## Ac4TeSeS4 (P2/m), Br on S's site
a hydrogen-like model (on r2SCAN+rVV10's band mass) results
remark: a hydrogen-like estimate
Br's donor level below the conduction-band bottom, by HSE06: 0.04 eV
defect's deepest level by HSE06, from the nearer band edge: 0.04 eV

## NaAlSe$_2$ (I4/mcm)
DFT-HSE06 results
calculated least direct gap: 3.61 eV
calculated band gap with spin-orbit coupling: 3.29 eV